Computed values

Calculations on oxygen vacancy in amorphous InGaZnO₄ (cooling rate 3 K/ps) (averaged across samples) with HISS (remark: a learned potential made the glass; not checked against measurements) yield a migration energy for long-range transport measured from the global-minimum site, charge state +2 of 1.79 eV.